First-principles data

We ran MACE-MPA-0 (machine-learned potential) on K<sub>4</sub>TlInCl<sub>6</sub> in C2/m and found that its mean atomic volume is 33.8 Å³ per atom.
We ran r²SCAN on V<sub>6</sub>CuP in P3 and found that its mean atomic volume is 12.5 Å³ per atom.
We ran vdW-DF-C09 on Sc<sub>2</sub>Zn<sub>3</sub>Ge in Fmmm and found that its mean atomic volume is 16.6 Å³ per atom.
We ran PET-MAD-S 1.6 (machine-learned potential) on TaWMo<sub>2</sub> in P4/mmm and found that its mean atomic volume is 16.3 Å³ per atom.
We ran r²SCAN on Nb<sub>2</sub>SiC in P6<sub>3</sub>/mmc and found that its mean atomic volume is 13.9 Å³ per atom.
We ran r²SCAN on Pd3Tl2S2 in R-3m and found that its mean atomic volume is 20.2 Å³ per atom.
When ScCu2Ag3 in Imm2 is calculated with PET-MAD-S 1.6 (machine-learned potential), the mean atomic volume is 16.2 Å³ per atom.
We ran rigid-ion Morse (force field) on Ba<sub>2</sub>SrSi<sub>3</sub>O<sub>9</sub> in R-3m and found that its mean atomic volume is 12.0 Å³ per atom.
We ran PET-MAD-S 1.6 (machine-learned potential) on YScGa in P4/nmm and found that its mean atomic volume is 24.5 Å³ per atom.
We ran HSE on MgCd2S3 in Cmc21 and found that its mean atomic volume is 24.5 Å³ per atom.
We ran r²SCAN+rVV10 on MnPdPt<sub>4</sub> in C2/m (remark: not the ground state) and found that its mean atomic volume is 14.9 Å³ per atom.
We ran PET-MAD-S 1.6+D3(BJ) (machine-learned potential) on In<sub>2</sub>TeS in Pmn2<sub>1</sub> and found that its mean atomic volume is 28.2 Å³ per atom.
We ran GGA-PBEsol on MgZr<sub>2</sub>ScRu<sub>2</sub> in I4mm and found that its mean atomic volume is 18.3 Å³ per atom.
When RuRh<sub>2</sub>Pt in I4/mmm is calculated with PET-OMat-S (machine-learned potential), the mean atomic volume is 14.3 Å³ per atom.
We ran r²SCAN on TiVPd<sub>4</sub> in C2/m and found that its mean atomic volume is 14.6 Å³ per atom.
We ran SevenNet-0 (machine-learned potential) on VMnNiGa in F-43m and found that its mean atomic volume is 12.2 Å³ per atom.
We ran GGA-PBEsol on Rh2Co4Pt in R3m and found that its mean atomic volume is 12.3 Å³ per atom.
When ZrVO<sub>4</sub>F in C2/m is calculated with GGA-PBEsol, the mean atomic volume is 13.4 Å³ per atom.
When Sr<sub>3</sub>CaZn<sub>2</sub> in P4mm is calculated with MACE-MPA-0 (machine-learned potential), the mean atomic volume is 35.9 Å³ per atom.
We ran r²SCAN on CrRu<sub>3</sub> in P-6m2 and found that its mean atomic volume is 13.1 Å³ per atom.
We ran PET-OMAD-S (machine-learned potential) on PdCu3Au in Cm and found that its mean atomic volume is 13.2 Å³ per atom.
When Pd5Au3 in Cmmm is calculated with GGA-PBEsol, the mean atomic volume is 15.4 Å³ per atom.
We ran r²SCAN on CaAu2Al in Pnma and found that its mean atomic volume is 20.4 Å³ per atom.
We ran r²SCAN on U<sub>4</sub>Ir<sub>4</sub>TlIn in P4/m (remark: doubtful) and found that its mean atomic volume is 21.3 Å³ per atom.
When Ru4Pd4SbAs3 in P-43m is calculated with MS-B86bl, the mean atomic volume is 16.4 Å³ per atom.
When Zn12SiGe5O24 in P1 is calculated with r²SCAN, the mean atomic volume is 13.1 Å³ per atom.
We ran GGA-PBEsol on InAl2NP2 in Imm2 and found that its mean atomic volume is 18.2 Å³ per atom.
We ran r²SCAN+D3(BJ)-ATM on SrLaCuTe<sub>3</sub> in P2<sub>1</sub>/m and found that its mean atomic volume is 32.9 Å³ per atom.
We ran PET-OMat-S (machine-learned potential) on MnFe2ZnN in P4/mmm and found that its mean atomic volume is 10.9 Å³ per atom.
We ran r²SCAN on InGaPSb in P3m1 and found that its mean atomic volume is 27.4 Å³ per atom.
We ran DFT-LDA on perovskite CsCaH<sub>3</sub> in Pm-3m and found that its mean atomic volume is 17.9 Å³ per atom.
We ran HSE on La<sub>2</sub>CuAuIn<sub>6</sub> in Amm2 and found that its mean atomic volume is 24.8 Å³ per atom.